DFT results

Crystal & Space group & System & Functional & Remark & Hole mass (harmonic mean over directions) [m_e] \\
\hline
Li2 Nb1 O6 Ta1 & R3, rhombohedral & +1.6% axial strain along [0001] at fixed cross-section & DFT (PBEsol) & - & 1.792 \\
Hf3 O8 Sn1 & Immm, orthorhombic & - & DFT (PBE) & - & 1.885 \\
Ca1 Cd2 Mg2 O6 Zn1 & Cm, monoclinic & - & DFT (r2SCAN) & doubtful & 2.539 \\
Li2TaVO6 & R3 & - & optB88-vdW & - & 2.063 \\
Pt2ZrTiS8 & - & sheet & DFT (PBEsol) & - & 0.606 \\
O10 Ta3 V1 & Amm2, orthorhombic & +1.5% [001]/[100] shear strain & DFT (r2SCAN) & doubtful & 4.198 \\
Al1 Ga3 In2 N6 & Cm, monoclinic & - & WC & - & 0.331 \\
Pb6 S5 Se1 & P$\bar{3}$m1, trigonal & under biaxial strain of +1.5% in the (0001) plane & DFT (r2SCAN) & - & 0.165 \\